First-principles data

Calculations on a substrate-free ZrO2 film 8 cation layers thick, cut parallel to the (-111) plane of the monoclinic P21/c crystal (with 4 H2O taken up on each face per 44 Å² cell) with r2SCAN+rVV10 (remark: not checked against measurements; some molecules are loosely bound and turn easily; sensitive to the arrangement of H) yield an average bond length d of OH with 2 cation neighbors on the higher-vacuum-level side of 2.19 angstrom, an average Bader charge of OH bridging 2 cations on the termination with the higher vacuum level of -0.70 e, a mean Bader charge of H2O bound to no cations (at the face with the higher vacuum level) of -0.01 e, an average bond length of H2O bonded to 1 cation on the surface with the higher vacuum level of 2.35 angstrom and an average Bader charge q(H2O) at sites with 1 nearest-neighbour cation on the face of higher vacuum level of 0.00 e.